Calculated properties

When a Te_Sb center in SnCsSb in P3m1 (on 1 of 9 sublattice sites) is calculated with MACE-MPA-0 (machine-learned potential), the substitution energy is -0.51 eV. We ran r2SCAN on an In_Pd center in cubic palladium diselenide (on 1 of 8 sublattice sites) and found that its substitution energy is -0.07 eV. We ran MACE-MPA-0 (machine-learned potential) on a Co_Ge center in Sc₃GeS₂ in P-3m1 (on 1 of 4 sublattice sites) and found that its substitution energy is 1.90 eV. When a Ti_Sc center in GaPtSc in Pnma (on 1 of 8 sublattice sites) is calculated with PBEsol, the substitution energy is 0.88 eV. We ran PET-MAD-S 1.6 (machine-learned potential) on a Pb_Sb center in Mo₅Sb₄ in I4/m (on 1 of 12 sublattice sites) and found that its substitution energy is 0.93 eV. We ran r2SCAN on Te substituting for As (next to 4 In) in In3Ga2As2Sb3 in R3m (1 in 8) (remark: doubtful) and found that its substitution energy is 0.36 eV. We ran optB86b-vdW on a Bi_S center (site 1 of 2) in HgSnS₂ in P3m1 (on 1 of 18 sublattice sites) (remark: doubtful: it includes the strain energy of another functional's geometry) and found that its substitution energy is 2.01 eV. We ran PBEsol on vanadium replacing Ta (next to 8 Mo and 6 Ta) in Mo₅Ta₃ in I4mm (on 1 of 12 sublattice sites) and found that its substitution energy is 0.25 eV. When an Ag_Hg center (site 2 of 4) in Hg₄Cd₂MgTe₇ in P1 (on 1 of 8 sublattice sites) is calculated with rev-vdW-DF2 (remark: doubtful: it includes the strain energy of another functional's geometry), the substitution energy is 0.50 eV. When an Ag_Mg center in CuYMgP₂ in P3m1 (on 1 of 9 sublattice sites) is calculated with LDA (remark: doubtful: it includes the strain energy of another functional's geometry), the substitution energy is 1.41 eV. When a Ga_Si center in wurtz-stannite copper zinc silicon sulfide (on 1 of 4 sublattice sites) is calculated with MACE-MPA-0 (machine-learned potential), the substitution energy is 0.02 eV. When vanadium replacing Sc (next to 3 Se) in Co₂Sc₇Se₂ in Imm2 (on 1 of 21 sublattice sites) is calculated with HSE06 (remark: doubtful: it includes the strain energy of another functional's geometry), the substitution energy is -1.01 eV. We ran PBEsol on Y substituting for Sc (site 2 of 2) in ScInGaN3 in P3m1 (1 in 6) and found that its substitution energy is 0.70 eV. When a Pb_In center (site 2 of 4) in AlGaIn₄Sb₆ in Pmm2 (on 1 of 8 sublattice sites) is calculated with LDA (remark: doubtful: it includes the strain energy of another functional's geometry), the substitution energy is 0.27 eV. When a Fe_Rh center in skutterudite rhodium triarsenide (on 1 of 8 sublattice sites) is calculated with r2SCAN, the substitution energy is 1.63 eV. We ran PBEsol on Ca substituting for Mg (next to 8 Pt and 4 Zn) in Mg3Pt4Zn in C2/m (1 in 12) and found that its substitution energy is 0.65 eV.